Computed values

t-ZrO$_{2}$ (110) slab in vacuum (P42/nmc, 6 cation layers), indexed with a = 3.6 Å, b = 3.6 Å, c = 5.2 Å, no adsorbates; one-shot HSE06 on r2SCAN+rVV10 orbitals and geometries (remark: this method missed its lab check; it may have no barrier to the lower form; only metastable; the k-mesh can miss a band edge); ionization energy from the bulk VBM averaged over both surfaces: 8.82 eV
a free-standing (001) film of 6 cation layers cut from monoclinic (P21/c) Hf0.5Zr0.5O2, Hf and Zr in alternate planes, at +1.5% biaxial strain, bare; one-shot HSE06 on r2SCAN+rVV10 orbitals and geometries (remark: not checked against measurements; the k-mesh can miss a band edge); ionization potential (IP) at the face with the higher vacuum level: 7.95 eV; ionisation energy I measured to the lower of the slab's two vacuum levels: 7.87 eV; electron affinity (EA) at the higher-vacuum-level face: 2.85 eV; electron affinity (EA) on the lower-vacuum-level side: 2.77 eV; computed energy band gap (counting any surface states): 5.10 eV
a free-standing (011) film of 8 cation layers cut from polar orthorhombic (Pca21) HfO2, polar axis c, at +1.5% biaxial strain, with 1 × (OH⁻ added on the positive face and H⁺ added on the negative face) per 38 Å² cell; r2SCAN+rVV10 (remark: not checked against measurements; sensitive to the arrangement of H; the k-mesh can miss a band edge); ionization potential of the positively poled surface: 6.99 eV; IP on the negative side of the polarization: 5.42 eV; electron affinity E$_{vac}$ − E$_{C}$ on the side with positive bound polarization charge: 3.09 eV; E$_{vac}$ − E$_{CBM}$ at the negative polar face: 1.52 eV; computed energy band gap (counting any surface states): 3.90 eV
unsupported monoclinic θ-Al$_{2}$O$_{3}$(100) film (C2/m, 6 cation layers), 3 HF adsorbed per side per 33 Å², (2×1) surface unit cell, indices of the 11.8 × 2.9 × 5.6 Å bulk cell; r2SCAN+rVV10 (remark: the same calculation in HSE06 missed its lab check; some molecules are loosely bound and turn easily; sensitive to the arrangement of H; the k-mesh can miss a band edge); ionization energy from the bulk VBM averaged over both surfaces: 8.05 eV
free-standing (0001) film of 8 cation layers cut from layered hexagonal (P63/mmc) ZnO, indexed with a = 3.4 Å, b = 3.4 Å, c = 4.4 Å, no adsorbates; r2SCAN+rVV10 (remark: not checked against measurements; the k-mesh can miss a band edge); ionisation energy (mean of both faces): 5.76 eV; average electron affinity (EA) of the top and bottom surfaces: 4.19 eV; computed energy band gap (counting any surface states): 1.58 eV
a free-standing (100) film of 8 cation layers cut from anatase (I41/amd) TiO2, 2×1 cell, with 2 × (O replaced by 2 F) on each face per 72 Å² cell; one-shot HSE06 on r2SCAN+rVV10 orbitals and geometries (remark: this method missed its lab check; the k-mesh can miss a band edge); ionization energy from the bulk VBM averaged over both surfaces: 9.38 eV
vacuum-separated ZrO$_{2}$ ($\bar{1}$11) slab containing 6 cation layers and constructed from the monoclinic structure (space group P21/c), bare, doped with 1 Al for Zr and 1 interstitial H per 44 Å² cell, dopants in the outermost cation layer; one-shot HSE06 on r2SCAN+rVV10 orbitals and geometries (remark: not checked against measurements; the k-mesh can miss a band edge); IE (dopant-side face): 7.39 eV; energy from the valence band maximum to the vacuum level at the far face: 7.60 eV; electron affinity of the surface near the dopants: 2.27 eV; far-side electron affinity: 2.48 eV; computed energy band gap (counting any surface states): 5.12 eV
free-standing fluorite-type CeO$_{2}$ (Fm-3m) nanosheet with (110) faces and 8 cation layers, 2 O adsorbed as peroxide per 42 Å² cell on each surface; one-shot HSE06 on r2SCAN+rVV10 orbitals and geometries (remark: not checked against measurements; the k-mesh can miss a band edge); ionisation energy (mean of both faces): 6.58 eV